Computed values

We ran r²SCAN on SrSnO3 (P63/mmc) (remark: without LO-TO splitting) and found that its highest phonon wavenumber at q = 0 (without LO–TO splitting) is 772 cm⁻¹.

We ran HSE on LaYO2(O2) (Cm) and found that its Nv*K* (electrons, HSE06) is 1.5, its effective mass m* of electrons along the axis of smallest mass from the HSE06 hybrid functional is 0.77 mₑ, its me* (HSE06, heaviest direction) is 2.07 mₑ, its minimum same-k energy spacing from the lowest conduction band to the next near the conduction band minimum in HSE06 is 0.89 eV, its assured Fermi surface complexity factor for electrons from HSE06 is 1.5 and its assured electron density-of-states effective mass (HSE06) is 1.33 mₑ.

We ran r²SCAN on the (1 0 0) facet of Y4P3S (I4/mmm) and found that its work function φ is 3.17 eV.

When Hf5ZrN6 (C2/m) is calculated with RPBE, the oxygen adsorption energy calculated with the RPBE functional is -1.25 eV.

We ran r²SCAN on Li2LaGe2 (I4/mmm) and found that its D_calc is 4.81 g/cm³, its energy above the convex hull of competing phases is 8 meV atom⁻¹, its E_coh per atom is 3.65 eV/atom and its total DOS at the Fermi energy is 0.27 per eV per atom.

When Mg16Sn16BiAs16P15 (C2) is calculated with HSEsol, the magnetic moment is 0.00 μB per atom.

When Sc4V2O9 (P-3c1) is calculated with r²SCAN, the bulk modulus is 196 GPa.

When As2TeSe2 (C2/m) is calculated with HSE, the calculated direct band gap is 1.13 eV.

We ran r2SCAN+rVV10 on BiSc3Te2 (Cmcm) and found that its heat of formation is -1.21 eV/atom.

We ran HSE on Ba2SrTi2O7 (I4/mmm) and found that its calculated direct band gap is 3.61 eV.

We ran r2SCAN+rVV10 on the (01-12) facet of Tb3Se2 (R-3m) and found that its surface formation energy is 1.10 J/m^2.

We ran r2SCAN+rVV10 on Sm2Pd2Cd (P4/mbm) and found that its contribution of {001} to the surface area of the equilibrium crystal shape (ECS) is 2.1 %.

We ran the RPA on parting layers (on PBEsol's orbitals, with r2SCAN+D4's spacing and relaxation) on Li2TeI6 (R-3) and found that its RPA exfoliation energy is 10.7 meV Å⁻².

When ScZr3N (Pmn21) is calculated with r²SCAN, the volume is 19.5 Å3/atom.

When BiSc4Te3 (I4/mmm) is calculated with r²SCAN, the elongation ratio of the Wulff shape is 1, the flatness of the Wulff polyhedron is 1.17, the proportion of the equilibrium particle surface occupied by the dominant facet type is 63 %, the mean specific surface energy of the Wulff polyhedron is 0.402 J/m^2, the formation energy at a particle size of 5 nm is -1.071 eV/atom and the sphericity of the Wulff shape is 0.80.

When ZnTe (F-43m) is calculated with r2SCAN with spin-orbit coupling, the valley splitting at the valence band maximum (r2SCAN) is 0.000 meV.

When Sc2Hf3N4 (Immm) is calculated with r²SCAN, the mean specific surface energy of the Wulff polyhedron is 1.608 J/m^2, the proportion of the equilibrium particle surface occupied by the dominant facet type is 66 %, the flatness of the Wulff polyhedron is 1.01, the elongation ratio of the Wulff shape is 1.03, the sphericity of the Wulff shape is 0.82 and the formation energy at a particle size of 5 nm is -1.650 eV/atom.

When In2Sn3S7 (P21/m) is calculated with HSE, the calculated E_gap is 1.02 eV.

We ran r²SCAN on the (2 0 -1) facet of Y3PdGe3 (C2/m) (remark: on (20−1), next to Pd and Y) and found that its dissociation barrier of adsorbed H2 (r2SCAN) is 0.51 eV, its r2SCAN E_act for surface dissociation of H2 (gas-phase initial state) is 0.298 eV, its DFT-r2SCAN energy of side-by-side H2 dissociation products is 0.27 eV and its ETS(H2 dissociation, r²SCAN) is 0.30 eV.

When Mg2PdAl3 (R-3m) is calculated with r²SCAN, the volume is 17.1 Å3/atom.

When Zr15SiO32 (P1) is calculated with r²SCAN, the shear modulus G is 83 GPa and the elastic modulus (E) is 218 GPa.

When Tl4Au6Se5 (P-62c) is calculated with r2SCANh, the calculated direct band gap is 1.78 eV, the bandgap calculated with spin–orbit coupling (SOC) is 1.64 eV, the D_calc is 9.41 g/cm³ and the energy above the convex hull of competing phases is 44 meV atom⁻¹.

When Cu3Pt3S8 (R-3m) is calculated with r²SCAN, the volume is 18.1 Å3/atom.

When the (1 0 1) facet of ScIrGe (Pnma) is calculated with r²SCAN, the surface formation energy is 1.60 J/m^2.